Computed values

We ran r²SCAN on Ag2HgSnTe2S2 (space group C2) and found that its mass density is 6.11 g/cm3, its energy above the convex hull of competing phases is 50 meV per atom and its cohesive energy per atom is 2.71 eV/atom.
When In2Mg2Te2Se3 (space group P-3m1, No. 164) is calculated with r2SCAN+rVV10, the mass density is 5.03 g/cm3 and the cohesive energy per atom is 3.36 eV/atom.
When Y6Ni2Cu (space group P-62m) is calculated with r2SCAN+rVV10, the mass density is 5.52 g/cm3, the energy above the convex hull of competing phases is 74 meV per atom, the cohesive energy per atom is 4.60 eV/atom and the density of states at the Fermi energy is 0.96 per eV per atom.
We ran r2SCAN+rVV10 on Hg3Rb2Br8 (space group Cm, No. 8) and found that its mass density is 5.14 g/cm3, its energy above the convex hull of competing phases is 30 meV per atom and its cohesive energy per atom is 2.20 eV/atom.
We ran r²SCAN on Hf6AlN3 (space group P21/m, No. 11) and found that its mass density is 12.26 g/cm3, its energy above the convex hull of competing phases is 106 meV per atom, its cohesive energy per atom is 6.84 eV/atom and its density of states at the Fermi energy is 0.45 per eV per atom.
When RuK2ONCl5 (space group Pnma, No. 62) is calculated with r2SCAN+rVV10, the mass density is 2.80 g/cm3, the energy above the convex hull of competing phases is -5 meV per atom and the cohesive energy per atom is 3.67 eV/atom.
We ran r2SCAN+rVV10 on C4P2F12 (space group P21/c, No. 14) and found that its mass density is 2.41 g/cm3, its energy above the convex hull of competing phases is 632 meV per atom and its cohesive energy per atom is 4.23 eV/atom.
We ran B3LYP on In8MgBi8Sr7Ba8O48 (space group P1, No. 1) and found that its mass density is 7.03 g/cm3 and its energy above the convex hull of competing phases is 28 meV per atom.
We ran r2SCAN+rVV10 on ZrLi2I6 (space group P-31c, No. 163) (no spin) and found that its mass density is 4.75 g/cm3 and its cohesive energy per atom is 3.18 eV/atom.
We ran r²SCAN on Ni4Ca3Si4 (space group I-43m, No. 217) and found that its mass density is 4.25 g/cm3, its energy above the convex hull of competing phases is 8 meV per atom, its cohesive energy per atom is 4.57 eV/atom and its density of states at the Fermi energy is 0.60 per eV per atom.
We ran r²SCAN on Al4CuMn3 (space group Pmmm, No. 47) and found that its mass density is 5.17 g/cm3, its energy above the convex hull of competing phases is 17 meV per atom, its cohesive energy per atom is 3.78 eV/atom and its density of states at the Fermi energy is 0.34 per eV per atom.
When C3O2S2F4 (space group P21/c, No. 14) is calculated with r2SCAN+rVV10, the mass density is 2.16 g/cm3, the energy above the convex hull of competing phases is 178 meV per atom and the cohesive energy per atom is 4.63 eV/atom.